First-principles data

Crystal & Space group & System & Method & Result & lab value \\
\hline
K1 Nb1 O3 & P4mm, No. 99 & (110) in-plane biaxial strain of +2% & HSE06 hybrid DFT & a-axis length 3.973 angstrom; lattice parameter c 4.216 angstrom; ρ 4.494 g/cc; average nearest-neighbor distance ⟨dNN⟩ 2.077 angstrom; minimum distance from Nb to its nearest neighbors 1.806 angstrom; longest center-to-vertex distance in the Nb coordination polyhedron 2.410 angstrom & unstrained K1 Nb1 O3 (perovskite type): density = 4.62 g/cm³ (X-ray cell volume); unstrained K1 Nb1 O3 (tetragonal, P4mm): a = 3.997, c = 4.063 Å \\
Ba1 Pt1 Si3 & I4mm, No. 107 & (001) in-plane biaxial strain of -4.5% & HSE06 hybrid DFT & calculated bandgap energy 0.00 eV & unstrained Ba1 Pt1 Si3 (BaNiSn3 type, I4mm): band gap = 0 eV (a metal, no gap) \\
C6H5IN2 & P-1, No. 2 & - & PET-MAD-S 1.6+D3(BJ) (machine-learned potential) & GH 8.20 GPa; E_Hill 19.90 GPa; VRH Poisson's ratio 0.214 & - \\
TaNbZn4Tl2 & P4/mmm & -1% biaxial strain in the (110) plane & PET-OMat-S (machine-learned potential) & cell volume per atom 17.5 Å³/atom & - \\